| Crystal | Symmetry | Case | Functional | Remark | Result |
|---|---|---|---|---|---|
| 2H-molybdenum disulfide | - | Si(Mo) center | r²SCAN+rVV10 | this charge state isn't settled | net atomic charge of Si from Bader analysis, defect charge state 0 2.35 e |
| ordered In0.125Al0.875N | Cm | Si(Al) center, alloy with ordered site occupancy, 4b crystallographic site with 4 adjacent nitrogen atoms, 1.89 Å away on average | r2SCAN | - | net atomic charge of Si from Bader analysis, defect charge state +1 3.15 e |
| amorphous SiO2 with 1.4 free OH per nm² | - | top Si atom (originally bonded to 4 O) carrying 1 CF3COO (the surface has 1 H on its O atoms), 1.45 nm² supercell | r²SCAN+rVV10 | one patch of a glass that a learned potential made; the site is in a strained three-membered ring; the surface is metastable, as it has a lower form | Bader net atomic charge (NAC) of Si 3.35 e; net Bader charge of all ligands -0.87 e; outward relaxation of the Si atom -0.31 Å; minimum Si-surface bond length 1.59 Å; CN of Si to the surface (remaining bonds, excluding ligands) 2 |
| cubic zinc telluride | - | Si(Te) center | r²SCAN+rVV10 | - | net atomic charge of Si from Bader analysis, defect charge state -1 -0.23 e; net atomic charge of Si from Bader analysis, defect charge state -2 -0.21 e |
| B-niobium pentoxide | - | Si(O) center, 8f position, CN = 2 (Nb), average neighbour distance 1.94 Å | r2SCAN | - | net atomic charge of Si from Bader analysis, defect charge state +6 3.34 e; net atomic charge of Si from Bader analysis, defect charge state +4 2.78 e |
| greenockite (cadmium sulfide) | - | Si(S) center | r²SCAN+rVV10 | - | net atomic charge of Si from Bader analysis, defect charge state +4 1.24 e; net atomic charge of Si from Bader analysis, defect charge state +2 0.87 e; net atomic charge of Si from Bader analysis, defect charge state +1 0.36 e; net atomic charge of Si from Bader analysis, defect charge state -1 -0.29 e |
| rhombohedral LaAlO3 | R-3c | Si on Al's site | r2SCAN | - | net atomic charge of Si from Bader analysis, defect charge state +1 3.32 e |
| ordered Hf0.5Zr0.5O2 | P2_1 | Si(Hf) center, chemically ordered alloy | r2SCAN | - | net atomic charge of Si from Bader analysis, defect charge state 0 3.28 e; net atomic charge of Si from Bader analysis, defect charge state -1 2.52 e; net atomic charge of Si from Bader analysis, defect charge state -2 1.89 e |